We ran r²SCAN on AsCuNa2S4 (I-4) and found that its Cu 3d PDOS per atom integrated over occupied states is 9.7, its normalized first moment of the occupied Cu 3d projected density of states about the VBM is -1.65 eV, its As 4s PDOS per atom integrated over occupied states is 1.4, its normalized first moment of the occupied As 4s projected density of states about the VBM is -13.29 eV, its As 4p PDOS per atom integrated over occupied states is 2.7 and its S 3p PDOS per atom integrated over occupied states is 4.8. When FeGeSi30 (P1) is calculated with r²SCAN, the electron effective mass is 1.10 m_0. We ran r²SCAN on scheelite-type NaTcO4 (I41/a) and found that its bulk elastic modulus is 32 GPa. We ran r²SCAN+U+rVV10 on Cl6MoTl (R-3m) and found that its average Bader volume per Tl atom is 29.8 Å³, its average Bader volume per Mo atom is 11.2 Å³ and its average Bader volume per Cl atom is 28.2 Å³. When magnesium nitride (R-3c) is calculated with r²SCAN, the V_zz at the Mg nucleus is 2.98 ×10²¹ V/m², the electric field gradient asymmetry η at the magnesium nucleus is 0.46, the magnitude of the Mg quadrupole coupling constant is 14.3 MHz, the highest Mg NQR frequency is 4.14 MHz, the V_zz at the N nucleus is 0.45 ×10²¹ V/m² and the electric field gradient asymmetry η at the nitrogen nucleus is 0.00. We ran r²SCAN+rVV10 shifted to the HSE06 gap on SrAg2MgCl6 (R3) and found that its refractive index n (λ → ∞) is 1.79, its high-frequency dielectric constant is 3.20, its n at 589 nm is 1.82, its long-wavelength birefringence is 0.016, its refractive-index anisotropy at 589 nm is 0.017 and its Abbe number (ν_d) is 40. We ran r²SCAN+rVV10 on CaK5P4Ta (Cc) and found that its average Bader volume per K atom is 22.7 Å³, its average Bader volume per Ca atom is 16.1 Å³, its average Bader volume per Ta atom is 16.5 Å³ and its average Bader volume per P atom is 42.7 Å³. When AlCFeV (P-3m1) is calculated with r²SCAN, the nearest-neighbour Fe–C distance is 1.94 Å, the nearest-neighbour V–C distance is 2.00 Å and the nearest-neighbour Fe–Al distance is 2.63 Å. When Cu2HgI5 (P1) is calculated with r²SCAN+rVV10, the V/N is 34 Å^3/atom. When Al4Ru5Sc (P4/mmm) is calculated with r²SCAN, the L* (CIELAB colour) is 65, the CIELAB a* is 9, the b* is -5 and the chroma C* is 11. When Br12MnY7 (R-3) is calculated with r²SCAN+rVV10, the nearest-neighbour Y–Mn distance is 2.64 Å and the nearest-neighbour Y–Br distance is 2.81 Å. We ran r²SCAN on GeIKO6 (P312) and found that its magnitude of the Ge quadrupole coupling constant is 7.31 MHz, its highest Ge NQR frequency is 1.22 MHz, its V_zz at the I nucleus is 2.72 ×10²¹ V/m², its electric field gradient asymmetry η at the iodine nucleus is 0.00, its magnitude of the I quadrupole coupling constant is 45.3 MHz and its highest I NQR frequency is 13.6 MHz. We ran r²SCAN on Cr2Si2Y (I4/mmm) and found that its unscreened intraband plasma energy is 3.10 eV, its smallest eigenvalue of the unscreened plasma frequency tensor is 2.65 eV, its first (lowest) plasmon energy is 17.23 eV, its solar absorptance of an opaque sample is 51 %, its T_lum (film thickness 10 nm) is 24 % and its hyperbolic window width is 0.00 eV. When Al9PdSr (P6_3/mmc) is calculated with r²SCAN, the V/N is 19 Å^3/atom. When SrPtS3 (Pnma) is calculated with r²SCAN, the V_zz at the Sr nucleus is -5.14 ×10²¹ V/m², the electric field gradient asymmetry η at the strontium nucleus is 0.86, the magnitude of the Sr quadrupole coupling constant is 37.9 MHz and the highest Sr NQR frequency is 5.92 MHz. We ran r²SCAN+rVV10 shifted to the HSE06 gap on C6H5AsN2S2 (P-1) and found that its computed optical absorption onset relative to E_g is 0.08 eV, its optical absorption edge at 10 μm⁻¹ (direct transitions only) is 2.55 eV, its direct-transition absorption coefficient α(589 nm) is 0.00 per μm and its limiting efficiency of a 0.5-micrometre-thick solar cell based on the direct absorption spectrum is 16.4 %.